Computed values

B3LYP-D4/C-PCM run on the second intermediate in the aqueous cleavage of the Si-H bond of Si(OH)-H on an edge of a ten-atom cage cut from silicon and capped with H, as on a (100) face (a cluster model of silicon) by water (helped by NH3), 3 further explicit waters, etchant at 1 mol/L, associative path; at this point: with the bond broken and a new group on the center finished: length of the Si–H bond to the leaving group = 3.460 angstrom
r2SCAN+rVV10 run on polar orthorhombic HfO2 (space group 29) with cation-site Tm at 6.25% and compensating O vacancies on 1.56% of the O sublattice, stress-free, one quasi-random Hf30Tm2O63 cell, uniform polarization reversal with oxygen crossing the cation planes, through Pbcm (remark: not checked against measurements) finished: activation barrier for ferroelectric switching = 166.0 meV per formula unit, energy difference between the reversed and initial states at fixed dopant positions = 2.8 meV per formula unit, ferroelectric polarization P_s along c, half of the total reversal 2P_s = 67.2 μC/cm2
ωB97M-V/SMD//B3LYP-D4 with 12 explicit outer waters run on aqueous [Ru(SO4)(OH)(H2O)4]⁻, octahedral, singlet, ligand bound by 1 sulfuryl O; ligand, in any protonation state: sulfate finished: summed IAO partial charge of the outer waters = -0.21 e
PBEsol run on Mg-Si codoped zincblende Al0.67Sc0.33N with 8.33% and 8.33% of the cations replaced, respectively, stress-free, one quasi-random Al24Sc16Si4Mg4N48 cell (remark: not checked against measurements) finished: total energy difference with respect to the wurtzite phase = 84.2 meV per formula unit
r2SCAN ΔSCF on HSE06 geometries run on a-HfO2-coated a-In3GaZn2O8, Ga atom (bonded to 4 O at 1.79 to 1.94 Å; 2.4 Å from the defect's centre; 1.1 Å into the amorphous In3GaZn2O8 from the interface) at an O vacancy (charge +2; 0.5 Å into the amorphous In3GaZn2O8 from the interface) in a stack (remark: atoms' shifts narrowly missed their lab check; one small model of the interface; includes a wider rearrangement of the stack) finished: Ga 2p binding energy shift with respect to the same atom without the defect = 0.50 eV
r2SCAN+rVV10 run on layered hexagonal (held flat) Zn0.67Mg0.33O with S on 4.17% of the anion sites, stress-free, one quasi-random Zn32Mg16O46S2 cell finished: mean Bader net atomic charge on zinc = 1.28 e, mean Bader net atomic charge on magnesium = 1.74 e, mean Bader net atomic charge on oxygen = -1.45 e, mean Bader net atomic charge on sulfur = -1.06 e
r²SCAN run on tetragonal rutile SnO2, In substituting for Sn neighboring N substituting for O, charge +4, C1 symmetry, local vibrational mode: the 2nd highest of 4, mainly a stretch of O-N (remark: its lab check passed, but had no case like this) finished: isotopic shift in harmonic frequency on replacing the defect's ¹⁴N with ¹⁵N = -25.2 cm^-1, Δω_harm (¹⁶O → ¹⁸O at an O site 1.28 Å from the defect N) = -18.9 cm^-1
LAK on r2SCAN geometries run on amorphous multicomponent oxide with In, Ga and Zn cations in a mole ratio of 2:3:1, O atom (bonded to 2 In and 1 Ga; to 1 In, 1 Ga and 1 Zn without the defect; 3.46 Å from the defect) at interstitial H (charge +1; as a hydroxyl; nearest metals Zn at 2.5 Å, Ga at 2.6 Å, In at 2.6 Å, In at 2.7 Å and In at 2.7 Å) (remark: such values missed their lab check; a learned potential made the glass) finished: ¹⁷O C_Q = 3.01 MHz
r²SCAN run on interstitial Zn near the interface of amorphous SiO2 on amorphous InGaZnO4 (model 2), 0.7 Å into the amorphous SiO2 from interface 1, bonded to 4 O at charge +2, bonded to 4 O at charge 0 (remark: one site in one model; shallow levels aren't counted; includes a wider rearrangement of the stack) finished: energetically favored charge state with the Fermi level at the top of the valence band of amorphous InGaZnO4 = 2 e, q(E_F = E_CBM), a-InGaZnO4 = 0.00 e
ωB97M-V//ωB97X-D3(BJ) run on gas-phase ion-pair formation e⁻ + MnCp(CO)(PH3) → MnCp(CO)⁻ + PH3⁺ + e⁻ (remark: not checked against measurements; a ground state's spin is unsure; spin-contaminated) finished: minimum energy thermochemically required for the reaction at 0 K = 9.93 eV
HSE06 run on interstitial O near the interface of amorphous HfO2 on amorphous InGaZn4O7, 1.6 Å into the amorphous HfO2 from interface 2, bonded to 1 O at charge +2, bonded to 1 Hf + 1 In + 2 Zn at charge -2 (remark: one site in one model; the defect moves or rebonds away from this site; its depth differs with its charge; this method missed its lab check; includes rebonding) finished: total mass-weighted displacement, +1/-1 = 20.3 amu^½ Å
r2SCAN+rVV10 run on acetylacetone (enol) adsorbed on α-cristobalite SiO2(101) with 4.9 Cl per nm², coverage 0.61 per nm², intact (remark: not checked against measurements) finished: E_ads (negative for stable adsorption) = -0.48 eV
HSE06 on r2SCAN+rVV10 geometries run on (Ca, Sn)-codoped w-GaN with Ca on 16.7% and Sn on 16.7% of cation sites, stress-free, one quasi-random Ga32Ca8Sn8N48 cell, uniform polarization reversal through the layered hexagonal structure finished: computed band gap (at the transition state) = 1.56 eV
r²SCAN run on non-crystalline InGaZnO4 formed by cooling at 3 kelvin per picosecond, O atom (neighbours Zn at 1.94 Å (which has 4 O), Zn at 2.03 Å (4 O), Zn at 2.11 Å (4 O), In at 2.13 Å (6 O); 3.46 Å from the defect) at an O vacancy (charge +2; the missing O was bonded to 2 In and 2 Zn; nearest metals Zn at 2.1 Å, In at 2.2 Å, In at 2.3 Å, Zn at 2.5 Å and Ga at 2.7 Å) (remark: not checked against measurements; a learned potential made the glass; includes a lasting rearrangement of the glass; without the cell's charged background, about 0.2 eV higher per unit of positive charge; with the core hole its sign may differ) finished: initial-state oxygen 1s core-electron binding energy minus its mean value in the film without defects = -0.11 eV, initial-state O 1s core-level binding energy shift relative to the same atom in the defect-free structure = 0.62 eV
PBE0-D3(BJ)//ωB97X-D3(BJ) run on the reactant complex of the gas-phase ligand exchange Ti(N(CH3)2)4 + SiH2Cl2 → TiH(N(CH3)2)3 + SiHCl2N(CH3)2, singlet (remark: not checked against measurements) finished: H_rel (298 K, separated reactants as zero) = -61.0 kJ/mol
rev-vdW-DF2 run on cyclo[CH(SiCl2)CHCHCHCH]* → cyclo[CH(SiCl)CHCHCHCH]* + Cl* on the Si-terminated C49-TiSi2(021) surface (a < c < b setting) (remark: this method missed its lab check) finished: activation energy (E_a) relative to the adsorbed reactant state = 0.26 eV